DFT results

r2SCAN predicts that cubic FeCuS₂ (#216) has a formation energy of -0.46 eV per atom. In experiments on FeCuS2 (tetragonal, I-42d), the formation enthalpy is -181 kJ/mol. r2SCAN predicts that orthorhombic K₂Si₂O₅ (#66) has a formation energy of -2.70 eV per atom. When K2Si2O5 (phase not stated) is measured, the formation enthalpy is -574.7 kcal/mol, or -2.769 eV/atom (single crystal, 298 K). r²SCAN+rVV10 gives rhombohedral CrAsO₃ (#148) a formation energy of -1.90 eV per atom. PBE gives tetragonal NbCsN₂ (#122) a formation energy of -0.81 eV per atom. r2SCAN predicts that triclinic TaUBiO₆ (#2) has a formation energy of -2.79 eV per atom. r2SCAN predicts that tetragonal UInNS₂ (#129) has a formation energy of -1.31 eV per atom. r2SCAN predicts that CaCdZn (Pnma) has a formation energy of -0.33 eV per atom. r²SCAN+U gives hollandite TiO₂ (#87) a formation energy of -3.24 eV per atom. When TiO2 (phase not stated) is measured, the formation enthalpy is -944.7 kJ/mol, or -3.264 eV/atom (298 K). r2SCAN gives hexagonal CdTiB (#194) a formation energy of -0.59 eV per atom. r²SCAN+U+rVV10 gives orthorhombic CoNiTl₂Cl₆ (#26) a formation energy of -1.10 eV per atom. r²SCAN+U+rVV10 predicts that tetragonal ThMn₂Si₄O₁₂ (#125) has a formation energy of -3.07 eV per atom. r2SCAN gives Mg2BN2Br (C2/m) a formation energy of -1.20 eV per atom. r²SCAN+U predicts that triclinic Cr₅Eu₂O₁₀ (#2) has a formation energy of -2.64 eV per atom. PBE gives CaSO4 (Cmcm) a formation energy of -2.18 eV per atom. As measured, it has a formation enthalpy of -1432.7 kJ/mol (anhydrous, 298 K). r²SCAN+rVV10 gives monoclinic Eu₂IBrF₂ (#11) a formation energy of -3.18 eV per atom. r2SCAN gives tetragonal FeCdS₂ (#115) a formation energy of -0.61 eV per atom. r2SCAN predicts that hexagonal Mo₃InSe₃ (#176) has a formation energy of -0.52 eV per atom. r2SCAN gives triclinic RuMn₃Zn₂O₈ (#2) a formation energy of -1.75 eV per atom. r²SCAN+U gives monoclinic NiMgF₅ (#15) a formation energy of -2.66 eV per atom. r2SCAN predicts that CaMoO3 (R-3c) has a formation energy of -2.59 eV per atom. In experiments on CaMoO3 (Pnma), the formation enthalpy is -296 kcal/mol (298 K). r²SCAN+rVV10 gives monoclinic Gd₂PbTe₄ (#10) a formation energy of -1.28 eV per atom. r²SCAN+rVV10 predicts that MnNi6GeTe (Amm2) has a formation energy of -0.23 eV per atom. r²SCAN+rVV10 predicts that monoclinic EuO₂H (#11) has a formation energy of -2.46 eV per atom. PBE predicts that trigonal TaZrAsS (#156) has a formation energy of -1.04 eV per atom.